Calculated properties

a-Ti<sub>0.5</sub>Si<sub>0.34</sub>Ta<sub>0.16</sub>O<sub>2.08</sub> / r2SCAN with HSE06's shift (remark: a learned potential made the glass) / theoretical Tauc bandgap E<sub>g</sub>: 4.31 eV / refractive index at 633 nm: 1.980